formula; space group; case; method; remark; formation energy [eV/atom]
Ba2ZrPbO6 (barium zirconium lead oxide); P4/mmm; -; rSCAN; doubtful: it includes the strain energy of another functional's geometry; -2.8
Cs3LaV2O8 (cesium lanthanum vanadium oxide); P2_1/m; -; PBE+U; -; -2.7
Pb-Bi compound PbBi; R-3m; -; DFT (PBE); -; 0.0
SnSi4Ge5; I-4; -; rSCAN; -; 0.0
Mn4Ir3RhSi4 (manganese iridium rhodium silicide); Pm; -; DFT (PBEsol); doubtful: it includes the strain energy of another functional's geometry; -0.5
HfSi3O8; P-4m2; -; DFT (PBEsol); -; -2.9
Mg3Zn2Se5 (magnesium zinc selenide); Immm; -; DFT (PBEsol); -; -0.9
BaCaHf2O6 (barium calcium hafnium oxide); P4/mmm; -; DFT (PBEsol); doubtful: it includes the strain energy of another functional's geometry; -3.4
CuInC2O6; R-3; -; DFT (PBE); -; -1.2
lead scandium tantalate; Pmm2; -; r²SCAN+rVV10; doubtful: it includes the strain energy of another functional's geometry; -2.7
Li2TaNbO6 (lithium tantalum niobium oxide); R3; -; DFT (PBE); doubtful: it includes the strain energy of another functional's geometry; -2.6
VW2N3 (vanadium tungsten nitride); R32; R32 order with 58% unlike pairs; r2SCAN meta-GGA; doubtful: it includes the strain energy of another functional's geometry; -0.6
In2GaAl3N6 (indium gallium aluminum nitride); Cm; -; DFT (PBE); doubtful: it includes the strain energy of another functional's geometry; -0.8
LaYSc2O6 (lanthanum yttrium scandium oxide); Fm-3m; -; DFT (PBEsol); -; -3.3
Ta4NbN5 (tantalum niobium nitride); P-6m2; -; DFT (PBE); doubtful: it includes the strain energy of another functional's geometry; -1.2
In2GeSiO7; Cm; -; DFT-LDA; doubtful: it includes the strain energy of another functional's geometry; -2.2
RuNiGe2; P21; -; DFT (PBEsol); -; -0.3
Al2PSb; R-3m; -; rev-vdW-DF2; doubtful: it includes the strain energy of another functional's geometry; -0.2
NbWO4; Cmmm; -; DFT-LDA; doubtful: it includes the strain energy of another functional's geometry; -2.6
ZnSnO2 (zinc tin oxide); P4/nmm; -; MACE-MPA-0+D3(BJ) (machine-learned potential); -; -1.3
cesium copper tribromide; P6_3/mmc; -; PET-OMat-S (machine-learned potential); -; -1.0
GaBP2; P-4m2; -; SevenNet-l3i5 (machine-learned potential); -; -0.3
TiWS3Se; P3m1; -; PBE+D3(BJ); -; -1.0
Sn2NP; R-3m; -; DFT (PBE); -; 0.4